Computed values

Q: What does HSE06 give for oxygen-site sulfur in magnesium oxide (Fm3̄m, #225) (charge +3, spin 1/2, about C1 symmetry, nucleus: O with 6 Mg at 2.10 to 2.17 Å, 2.84 Å from the atom with the most spin) (remark: this charge is never the stable one)?
A: The ¹⁷O isotropic hyperfine coupling constant is -12.2 MHz, the ¹⁷O anisotropic hfi parameter (A∥ − a)/2 is -14.2 MHz, the ¹⁷O nuclear quadrupole coupling e²Qq/h is 1.55 MHz, the quadrupole asymmetry parameter is 0.71, the spin-up minus spin-down electron count in the atom's Voronoi cell is 0.085 electrons and the site-projected net spin of s character (PAW sphere) is 0.002 electrons.

Q: What does PBEsol on HSE06 geometries give for zirconium-site lanthanum next to hafnium-site strontium in HZO (Pc, #7) (polar orthorhombic phase, Hf and Zr in alternate (001) planes, charge 0, spin 1/2, about C1 symmetry, nucleus: La with 8 O at 2.20 to 2.91 Å, part of the defect, 4.7 Å from the atom with the most spin) (remark: the defect's images may have set the spin's place)?
A: The spin-up minus spin-down electron count in the atom's Voronoi cell is 0.009 electrons.

Task: estimate the r²SCAN ΔSCF result for oxygen-site chlorine next to zirconium-site scandium in monoclinic zirconia (charge +2, on the O site with 3 Zr at 2.05 to 2.16 Å, atom: O with 1 Cl at 1.73 Å, 2 Zr at 2.20 to 2.39 Å and 1 Sc at 2.34 Å, 1.7 Å from the defect) (remark: such values missed their lab check).
Answer: O 1s XPS chemical shift vs. the equivalent site in the defect-free crystal 2.23 eV, O 1s core-level binding energy shift relative to the average over O sites in the perfect crystal 2.01 eV, initial-state O 1s binding-energy shift with respect to the corresponding site in the pristine crystal 2.63 eV and final-state relaxation contribution to the O 1s BE shift from the perfect-lattice value at the same site -0.40 eV

Q: What does rev-vdW-DF2 give for solid Al2(NHtBu)2Cl4 (molecular crystal, P21/c symmetry, primitive-cell Z = 2, hypothetical structure with the Ga analogue as template) (remark: this method missed its lab check on differences between like compounds; melting and decomposition are ignored; this method overstates metal-organics' vapor pressures, on average over tenfold; a very soft mode may overstate the entropy and pressure; this functional's sublimation energies depend on the pseudopotentials)?
A: The decimal logarithm of the saturated vapour pressure in Pa at 100 °C is 0.3.

Q: What does optB88-vdW//rev-vdW-DF2 give for the dissociation of adsorbed H₂ into 2 adsorbed H atoms on Ir(211) at an EtCp coverage of 2.2 nm⁻² (surface cell area 1.82 nm²) (remark: the same calculation in rev-vdW-DF2 missed its lab check on clean surfaces' barriers; any barrier to entering the layer is left out; the saddle is mainly another motion than the bond's breaking)?
A: The TS energy vs. gas-phase reactant is 0.00 eV.

Task: estimate the r2SCAN result for a Zn atom (neighbours O at 1.89, 1.91 and 2.05 Å; H at 1.82 Å; nearest metal Zn at 3.17 Å; 1.82 Å from the defect) at an O vacancy with one H 2.7 Å away (charge 0; as H on metal; the missing O was bonded to 1 In, 1 Ga and 1 Zn; the metals nearest to the vacant site are In at 2.0 Å, Zn at 2.1 Å, Zn at 2.3 Å, Zn at 3.1 Å and In at 3.2 Å) in InGaZnO₄ (amorphous) (remark: a learned potential made the glass; the structure isn't a minimum in HSE06; it may ionize in a larger cell; this form is never the stable one in HSE06).
Answer: spin-up minus spin-down s-electron count in the atomic PAW sphere 0.002 electrons, p-projected spin density integrated over the atomic PAW sphere 0.009 electrons and d spin density integrated over the atom's PAW sphere 0.004 electrons

Task: estimate the PBEsol result for gallium antimonide (F4̄3m, #216) (uniaxial deformation normal to the (111) planes, Poisson effect suppressed).
Answer: true tensile stress at 1.2% strain 1.23 GPa, true tensile stress at 3% strain 2.93 GPa, true tensile stress at 6% strain 5.39 GPa, true tensile stress at 9% strain 7.32 GPa, true tensile stress at 12% strain 8.74 GPa and true tensile stress at 15% strain 9.50 GPa

Q: What does r²SCAN+rVV10 give for a (111) superlattice of perovskite SrTiO3 and BaZrO3 (2 and 2 cation planes in turn, stress-free, space group P1) (remark: not checked against measurements)?
A: The O weight at the valence band maximum (VBM) is 0.98, the proportion of the conduction band edge derived from titanium states is 0.81 and the proportion of the conduction band edge derived from zirconium states is 0.11.

Task: estimate the optB88-vdW//rev-vdW-DF2 result for the reaction CH3CCH2* → CH3CCH* + H* on Si/Ti-terminated Ti5Si3(0001) (remark: the same calculation in rev-vdW-DF2 missed its lab check; the program warned about an electronic state; no saddle, as the path falls straight to the products).
Answer: proposed-path barrier height above the adsorbed initial state 0.09 eV

Task: estimate the r²SCAN+rVV10//rev-vdW-DF2 result for Co(CH₂CHCH₂)(CO)₃* → Co(CO)₃* + CH₂CHCH₂* on H-precovered (15.4 nm⁻²) Co/Si-terminated CoSi(100) (surface cell area 1.56 nm²) (remark: the same calculation in rev-vdW-DF2 missed its lab check on clean surfaces' barriers; DFT didn't follow the whole path; the slab's lower magnetic state isn't used).
Answer: TS energy vs. gas-phase reactant -0.25 eV and difference in gas-referenced transition-state energy between the covered and clean surfaces (covered − clean) 0.75 eV

Q: What does r²SCAN ΔSCF on r²SCAN+rVV10 geometries give for a C atom (bonded to 3 H and Al; C-Al 1.94 Å) of intact adsorbed AlMe3 on amorphous HfO₂ bearing 6.7 fluorine atoms per square nanometer (adsorbed at a surface density of 0.84 × 10¹⁴ per cm²) (remark: not checked against measurements; one small patch, and a learned potential made the glass; the surface is metastable, as it has a lower form)?
A: The ΔBE(C 1s) vs. C bonded to 3 H and Al in AlMe3(g) is -1.16 eV, the initial-state shift ΔE_init(C 1s) relative to C bonded to 3 H and Al in a free AlMe3 molecule is -0.03 eV and the final-state (screening) contribution to the C 1s core-level shift relative to C bonded to 3 H and Al in gaseous AlMe3 is -1.13 eV.

Q: What does HSE06 give for ZrO₂ (polar orthorhombic, No. 29) doped with La and W on 12.5% and 6.25% of the cation sites respectively (cell and ions relaxed to zero stress, single Zr₂₆La₄W₂O₆₄ SQS cell) (remark: not checked against measurements)?
A: The a is 5.364 Å, the b lattice parameter is 5.138 Å and the unit-cell edge c is 5.157 Å.